First-principles data

r2SCAN gives monoclinic AsRuTe [P2$_1$/c] a D$_{calc}$ of 8.43 g cm⁻³, a decomposition energy (negative if stable) of -50 meV per atom and an E$_{coh}$ per atom of 4.29 eV/atom. Experiment gives AsRuTe (P21/c) a density of 8.58 g/cm³ (arsenopyrite type, 298 K, X-ray density).

r2SCAN gives monoclinic CoH$_6$Hf [C2/m] a D$_{calc}$ of 7.56 g cm⁻³, a decomposition energy (negative if stable) of 112 meV per atom and an E$_{coh}$ per atom of 3.28 eV/atom.

r²SCAN+D4 predicts that hexagonal lanthanum sulfoiodide [P6$_3$mc] has a D$_{calc}$ of 4.42 g cm⁻³. Experimentally, LaSI (orthorhombic, Pbca) has a density of 5.18 g/cm³ (X-ray density).

PBE gives orthorhombic GeIrNb [Pnma] a D$_{calc}$ of 12.49 g cm⁻³, a decomposition energy (negative if stable) of -40 meV per atom, an E$_{coh}$ per atom of 6.54 eV/atom and an electronic density of states at the Fermi level N(E$_F$) of 0.24 per eV per atom.

r2SCAN gives monoclinic CsCuLa$_2$Se$_6$ [C2/c] a D$_{calc}$ of 5.19 g cm⁻³, a decomposition energy (negative if stable) of -4 meV per atom and an E$_{coh}$ per atom of 4.27 eV/atom.

r²SCAN+U predicts that orthorhombic FeO$_3$Sc [Pnma] has a D$_{calc}$ of 4.43 g cm⁻³ and a decomposition energy (negative if stable) of 29 meV per atom.

r²SCAN+U gives Li5Ni2O2F5 [I4/mmm] a D$_{calc}$ of 3.88 g cm⁻³ and a decomposition energy (negative if stable) of 32 meV per atom.

r2SCAN gives tetragonal GeO$_6$Ti$_2$ [P4$_2$/mnm] a D$_{calc}$ of 4.85 g cm⁻³, a decomposition energy (negative if stable) of 34 meV per atom and an E$_{coh}$ per atom of 6.16 eV/atom.

r²SCAN+rVV10 gives tetragonal AgKS [P4/nmm] a D$_{calc}$ of 4.30 g cm⁻³, a decomposition energy (negative if stable) of 10 meV per atom and an E$_{coh}$ per atom of 3.16 eV/atom.

r²SCAN+rVV10 gives SbSeI [C2/m] a D$_{calc}$ of 5.63 g cm⁻³, a decomposition energy (negative if stable) of 6 meV per atom and an E$_{coh}$ per atom of 2.68 eV/atom. Experimentally, SbSeI (Pnma) has a density of 5.8 g/cm³ (single crystal).

r2SCAN predicts that monoclinic trilithium borate [P2$_1$/c] has a D$_{calc}$ of 2.15 g cm⁻³, a decomposition energy (negative if stable) of 61 meV per atom and an E$_{coh}$ per atom of 5.14 eV/atom.

r2SCAN predicts that orthorhombic BLiO$_3$Zn [C222$_1$] has a D$_{calc}$ of 4.20 g cm⁻³ and an E$_{coh}$ per atom of 5.16 eV/atom.